Computed values

rhombohedral Sn₂MnZnO₆ (R3, #146) | r2SCAN+U | largest sphere-integrated spin magnetic moment: 4.20 μ_B
rhombohedral CrIn₃Mg₂S₈ (R3̄m, #166) | DFT (r2SCAN) | largest sphere-integrated spin magnetic moment: 2.82 μ_B
tetragonal Sc₃Y₅ (P4mm, #99) | DFT (r2SCAN) | largest sphere-integrated spin magnetic moment: 0.67 μ_B
ZrCoRhIn (F-43m) | DFT (r2SCAN) | largest sphere-integrated spin magnetic moment: 1.57 μ_B
monoclinic RuEu₂LiO₆ (P2₁/c, #14) | DFT (r2SCAN) | largest sphere-integrated spin magnetic moment: 5.99 μ_B | energy change from the most favourable altermagnetic order to the most favourable competing order: -1.7 meV per magnetic atom
cubic PuMgRa₂O₆ (Fm3̄m, #225) | r2SCAN+U | largest sphere-integrated spin magnetic moment: 2.14 μ_B
cubic GaPtPdNi (F4̄3m, #216) | DFT (r2SCAN) | largest sphere-integrated spin magnetic moment: 0.54 μ_B
rhombohedral InCeRa₃S₆ (R3̄c, #167) | r2SCAN+rVV10 | largest sphere-integrated spin magnetic moment: 0.99 μ_B
hexagonal Sn₃Fe₂Ti₃ (P6̄2m, #189) | DFT (r2SCAN) | largest sphere-integrated spin magnetic moment: 2.16 μ_B | mean spin-splitting energy over the uppermost 1 eV of the occupied bands: 0.013 eV | average spin splitting in the lowest 1 eV of unoccupied states: 0.014 eV | maximal spin polarization P of the charge current: 0.0 % | energy change from the most favourable altermagnetic order to the most favourable competing order: 46 meV per magnetic atom
monoclinic Ag₇SrF₁₂ (Cm, #8) | DFT (r2SCAN) | largest sphere-integrated spin magnetic moment: 0.48 μ_B
tetragonal PtMgBiO₆ (P4₂nm, #102) | DFT (r2SCAN) | largest sphere-integrated spin magnetic moment: 0.27 μ_B | energy change from the most favourable altermagnetic order to the most favourable competing order: -22 meV per magnetic atom
monoclinic MnTlCsCl₄ (P2₁/m, #11) | r2SCAN+U+rVV10 | largest sphere-integrated spin magnetic moment: 4.28 μ_B